DFT results

Compound & Symmetry & Method & Volume [Å³/atom] \\
\hline
Ni$_{2}$CuSi$_{4}$ & #166 & DFT-r2SCAN & 13 \\